Simulation summary

We ran r2SCAN + Boltzmann transport with a constant mean free path on Sc<sub>2</sub>Au<sub>2</sub>Sn [P4/mbm] (crystal structure from r2SCAN) (remark: this method missed its lab check; the bands' parts of the mean Hall coefficient nearly cancel, so unequal scattering could change even its sign; so anisotropic that a polycrystal's value can lie far from the mean) and found that its apparent carrier concentration from the magnitude of the mean Hall coefficient at 295 K is 3.44 ×10²² cm⁻³ and its carrier Hall mobility normalised to a mean free path of 1 nm at 295 K is 0.981 cm²/Vs.

When B-doped monoclinic Hf<sub>0.5</sub>Zr<sub>0.5</sub>O<sub>2</sub> (P21/c) with B on 12.5% of cation sites and charge-compensating vacancies on 3.12% of O sites (zero pressure, one Hf<sub>14</sub>Zr<sub>14</sub>B<sub>4</sub>O<sub>62</sub> SQS) is calculated with r2SCAN+rVV10, the angle between the a and c axes of the monoclinic cell (β) is 98.7 ° and the cell volume per cation is 34.47 Å³.

We ran PBEsol ΔSCF on r2SCAN+rVV10 geometries on a C atom (bonded to 3 H and Al, and to Al of the surface) of intact adsorbed AlMe3 on bare AlN(10-10) (coverage 1.08 per nm²) (remark: not checked against measurements; at best metastable, as a reacted form is lower) and found that its C 1s CLS (reference: C bonded to 3 H and Al in TMAl gas) is -0.65 eV.

When C<sub>i</sub> in monoclinic ZrO<sub>2</sub> (charge +3, spin 1/2, about C1 symmetry, nucleus: O with 1 C at 1.39 Å and 3 Zr at 2.26 to 2.32 Å, 1.39 Å from the atom with the most spin) is calculated with HSE06 (remark: this charge is never the stable one), the ¹⁷O principal hyperfine coupling constant (smallest in magnitude) is -9.55 MHz, the oxygen-17 hyperfine interaction tensor eigenvalue with the middle absolute value is -10.7 MHz, the oxygen-17 hyperfine interaction tensor eigenvalue farthest from zero is -51.0 MHz and the core-polarisation term of the isotropic ¹⁷O HFCC is 9.37 MHz.